DFT results

Formula, Symmetry, Functional, Remark, Formation enthalpy [eV/atom]
Mo1 Si1 Ta1, P-62m, PET-OMat-S (machine-learned potential), -, -0.5
O4 Pb1 Zr1, I4_1md, MACE-MPA-0+D3(BJ) (machine-learned potential), -, -2.2
Al4InGaSe6, Cm, rev-vdW-DF2, -, -0.7
Ta3TiC4, R-3m, optPBE-vdW, doubtful: it includes the strain energy of another functional's geometry, -0.8
Ge2 Hg5 Ni8 Zn1, Amm2, DFT (PBEsol), -, 0.0
CaPd2InGa, P4/nmm, WC, doubtful: it includes the strain energy of another functional's geometry, -0.7
Ag3 Cu1 P4 Se4, Pm, hybrid DFT (HSE06), doubtful: it includes the strain energy of another functional's geometry, -0.1
Br4 Cl2 Hf1 In2, C2/m, DFT (PBEsol), -, -1.3